Calculated properties

- Ca3AlAs3 (Pnma), interstitial H: the study of a defect (r2SCAN+rVV10, against HSE06's band edges) defect formation energy at mid-gap under the most favorable growth conditions 1.28 eV